{"compound": "h-boron nitride", "space_group": "P6_3/mmc", "system": "La replacing B", "method": "HSE06", "remark": "the carriers may be the host's own", "zero phonon line (electron capture at charge +1) [eV]": 4.74, "relaxation energy (electron capture at charge +1) [eV]": 0.76, "mean phonon energy (electron capture at charge +1) [meV]": 112, "lower bound on the Huang Rhys factor (electron capture at charge +1)": 6.9, "classical barrier to nonradiative capture (electron capture at charge +1) [eV]": 5.17, "emission peak if radiative (electron capture at charge +1) [eV]": 3.98}
{"compound": "4H-silicon carbide", "space_group": "P6_3mc", "system": "B replacing C, on the 2a site with 4 Si neighbours at a mean 1.89 Å", "method": "r2SCAN with HSE06 band edges", "remark": "this method missed its lab check on levels", "zero phonon line (electron capture at charge 0) [eV]": 2.29, "relaxation energy (electron capture at charge 0) [eV]": 0.22, "mean phonon energy (electron capture at charge 0) [meV]": 89, "lower bound on the Huang Rhys factor (electron capture at charge 0)": 2.5, "classical barrier to nonradiative capture (electron capture at charge 0) [eV]": 4.85, "emission width at 300 K (electron capture at charge 0) [eV]": 0.34}